Simulation summary

compound	case	method	remark	result
surface reaction cyclo[CH(SiCl3)CHCHCHCH](ads) → Cp(ads) + SiCl3(ads) on δ-Ni2Si(100) with Ni termination (b < a < c setting)	-	harmonic transition-state theory on rev-vdW-DF2	this method missed its lab check on barriers	log10 of the rate constant of the forward reaction in s⁻¹ at 200 °C 1.8; log10 of the rate constant of the forward reaction in s⁻¹ at 300 °C 3.9; log10 of the rate constant of the forward reaction in s⁻¹ at 400 °C 5.4; log10 of the reverse rate constant in s⁻¹ at 300 °C, per site at unit coverages -3.8; base-10 logarithm of the reactive sticking coefficient at 300 °C 0.0
amorphous InGaZnO4 (cooled at 3 K/ps)	O atom (bonded to 1 In and 2 Ga; 3.50 Å from the defect) at an O vacancy holding two H (charge 0; as two H on metals; the missing O was bonded to 2 In and 1 Zn; nearest metals In at 2.0 Å, In at 2.1 Å, Zn at 2.2 Å, Ga at 2.9 Å and Zn at 3.3 Å)	r²SCAN	such values missed their lab check; a learned potential made the glass	¹⁷O quadrupolar coupling constant C_Q 5.06 MHz; electric-field-gradient (EFG) asymmetry η 0.85
Σ5 (001) twist grain boundary in rock-salt TaC	-	RPBE	not checked against measurements	W_sep 0.53 J m⁻²
amorphous phase of In-Ga-Zn-O with 2:1:1 cation stoichiometry	Zn atom (bonded to 4 O; 2.45 Å from the defect) at an O vacancy (charge +2; the missing O was bonded to 3 In and 1 Zn; nearest metals In at 2.4 Å, Zn at 2.5 Å, In at 2.6 Å, In at 2.6 Å and In at 3.4 Å)	HSE06 on r2SCAN geometries	such values missed their lab check; a learned potential made the glass	⁶⁷Zn C_Q 21.2 MHz
O at an interstitial site in amorphous In-Zn oxide (In:Zn = 1:2 at. ratio)	at a site where it rests at charge 0 as a peroxide ion, with O bonded to Zn at 1.97 Å, In at 2.09 Å, and O bonded to Zn at 2.06 Å, Zn at 2.12 Å, Zn at 2.18 Å	DD-PBE0	a learned potential made the glass; not checked against measurements, and a related check on crystals missed; a single hole may be bound too weakly; one site in one model; a lower form of another sort isn't counted	effective Hubbard correlation energy U of the defect -0.59 eV
bare (110)-oriented molybdenum surface	ordered monolayer of the alkyne C6H10 (R-C≡CH → RCC* + ½ H2, R = butyl), Γ = 4.77 molecules nm⁻², 1/cell	BEEF-vdW on rev-vdW-DF2 geometries	not checked against measurements	reaction energy per molecule relative to the uncoated surface and gas-phase molecules (negative = favorable) -3.08 eV; work function of the bare surface 4.79 eV
gas-phase dissociation SnH3(OSiMe3) → SnH3 + OSiMe3	-	r2SCAN-D4//ωB97X-D3(BJ)	not checked against measurements	ΔE_diss(0 K) 3.82 eV
gas-phase dissociative electron attachment e⁻ + Si(GeH3)(OMe)3 → Si(OMe)3 + GeH3⁻	-	r2SCAN-D4//ωB97X-D3(BJ)	not checked against measurements	thermochemical threshold Eth(0 K) 1.50 eV
CH3CHC adsorbed on the (111) facet of NiSi2 with Si as the terminating layer	-	optB88-vdW//rev-vdW-DF2	the same calculation in rev-vdW-DF2 missed its lab check	E_f (vs. CH4(g), H2(g)) 3.23 eV
two-atom system of uncharged S and As in free space	lowest state identified, negative values mean the arsenic end is negative	scalar-relativistic r2SCAN	-	μ at 1.8 Å separation 0.53 D; μ at 2 Å separation 1.15 D
MoCl3* → MoCl2* + Cl* on the Si-terminated Mo5Si3(110) surface	-	optB88-vdW//rev-vdW-DF2	the same calculation in rev-vdW-DF2 missed its lab check	energy barrier for the surface reaction from the adsorbed initial state 0.65 eV
one K atom on free-standing monolayer h-BN with a six-atom hole (one ring) whose 6 rim atoms each carry one H	-	rev-vdW-DF2 on r2SCAN+rVV10 geometries	not checked against measurements	out-of-plane migration barrier through the layer from the landing site 1.70 eV